Simulation summary

Hf2GeSiO8 [C2/m] was studied in DFT-r2SCAN, where its formation energy equals -3.01 eV atom⁻¹.
Within rVV10, ordered Sn0.25Ge0.75S0.5Se0.5 [Pm, monoclinic] is found to have a formation energy of -0.39 eV atom⁻¹.
Within DFT-PBE, BAl3N4 [Cm] is found to have a formation energy of -1.15 eV atom⁻¹.
Within DFT-PBE, As4 K4 Ni1 Pd1 [C2/m, monoclinic] (remark: doubtful: it includes the strain energy of another functional's geometry) is found to have a formation energy of -0.46 eV atom⁻¹.
Within DFT (LDA), Ge2 N4 O2 Pb1 Si1 [P1, triclinic] (remark: doubtful: it includes the strain energy of another functional's geometry) is found to have a formation energy of -0.80 eV atom⁻¹.
Within DFT (LDA), ordered Zr0.5Ti0.5Se0.5S2.5 [Pm, monoclinic] (remark: doubtful: it includes the strain energy of another functional's geometry) is found to have a formation energy of -1.31 eV atom⁻¹.
ordered FeTe0.5Se1.5 [Pm, monoclinic] was studied in PET-OMat-S (machine-learned potential), where its formation energy equals -0.29 eV atom⁻¹.
Hf2 O13 Pb4 Sb2 [Imm2, orthorhombic] was studied in DFT-PBE (remark: doubtful: it includes the strain energy of another functional's geometry), where its formation energy equals -1.93 eV atom⁻¹.
Mg2 O6 Si1 Ti1 [R3, rhombohedral] was studied in DFT-PBE (remark: doubtful: it includes the strain energy of another functional's geometry), where its formation energy equals -2.73 eV atom⁻¹.
Within PET-OMAD-S (machine-learned potential), Ag3 Cl5 Na2 [C2/m, monoclinic] is found to have a formation energy of -0.98 eV atom⁻¹.
Within DFT-PBEsol, CuSn4 [Ccce] (remark: doubtful: it includes the strain energy of another functional's geometry) is found to have a formation energy of 0.02 eV atom⁻¹.
Within DFT (LDA), BiSbTe3 [P2/m] (remark: doubtful: it includes the strain energy of another functional's geometry) is found to have a formation energy of -0.16 eV atom⁻¹.
Within DFT-PBE, orthorhombic strontium stannate [Pnma, orthorhombic] is found to have a formation energy of -2.22 eV atom⁻¹.
Within DFT-PBE, Na5Cl3I2 [C2/m] is found to have a formation energy of -1.63 eV atom⁻¹.
Hf1 Se1 Te1 [P3m1, trigonal] was studied in vdW-DF2 (remark: doubtful: it includes the strain energy of another functional's geometry), where its formation energy equals -0.97 eV atom⁻¹.
Experiment gives K2GeF6 (P-3m1) a formation enthalpy of -2603 kJ/mol (298 K). Within DFT-PBEsol, trigonal potassium fluorogermanate is found to have a formation energy of -2.78 eV atom⁻¹.
Within rev-vdW-DF2, ordered Sn0.5Ge0.5Se0.75Te0.25 [Pm, monoclinic] is found to have a formation energy of -0.28 eV atom⁻¹.
Ca2 F6 Pb1 [P-3m1, trigonal] was studied in DFT-PBEsol, where its formation energy equals -3.40 eV atom⁻¹.
Cd1 Sc2 Se4 [P-42m, tetragonal] was studied in DFT-PBE, where its formation energy equals -1.19 eV atom⁻¹.
A sheet of HfPtSSe3 [Pm] (1 layer) was studied in DFT (LDA) (remark: doubtful: it includes the strain energy of another functional's geometry), where its formation energy equals -0.79 eV atom⁻¹.
ordered Hf0.6Zr0.4N [R-3m, rhombohedral] was studied in MACE-MPA-0 (machine-learned potential), where its formation energy equals -1.80 eV atom⁻¹.
Cs1 F4 V1 [P-62m, hexagonal] was studied in DFT-PBE (remark: doubtful: it includes the strain energy of another functional's geometry), where its formation energy equals -3.15 eV atom⁻¹.
InGaNAs [P3m1] was studied in DFT-PBEsol, where its formation energy equals -0.11 eV atom⁻¹.
La2Pt4Ga3Al3 [P6/mmm] was studied in PET-MAD-S 1.6 (machine-learned potential), where its formation energy equals -0.99 eV atom⁻¹.
ordered Mg0.25Zn0.75Cl2 [P1, triclinic] was studied in SevenNet-l3i5 (machine-learned potential), where its formation energy equals -1.35 eV atom⁻¹.
Within DFT-PBE, Sc4AlGa3O12 [R3] (remark: doubtful: it includes the strain energy of another functional's geometry) is found to have a formation energy of -2.88 eV atom⁻¹.
Within vdW-DF-cx, GeSb2STe3 [R3m] is found to have a formation energy of -0.17 eV atom⁻¹.
Within PBE+D3(BJ), PdTaNbS6 [Cm] is found to have a formation energy of -0.94 eV atom⁻¹.
As1 Fe2 I1 [P4mm, tetragonal] was studied in MACE-MPA-0 (machine-learned potential) (remark: doubtful: it includes the strain energy of another functional's geometry), where its formation energy equals 0.17 eV atom⁻¹.
Within r²SCAN+rVV10, S3 Se3 Sn2 Ti1 [R3, rhombohedral] (remark: doubtful: it includes the strain energy of another functional's geometry) is found to have a formation energy of -0.75 eV atom⁻¹.
Within LAK, Ir1 S1 Sb1 [Pmn2_1, orthorhombic] (remark: doubtful: it includes the strain energy of another functional's geometry) is found to have a formation energy of -0.53 eV atom⁻¹.
Within AM05, Cd1 S2 Se1 Zn2 [Imm2, orthorhombic] (remark: doubtful: it includes the strain energy of another functional's geometry) is found to have a formation energy of -0.60 eV atom⁻¹.